Computed values

formula; symmetry; functional; energy of formation [eV per atom]
TiNbAl₂; P4/mmm; OFR2; -0.4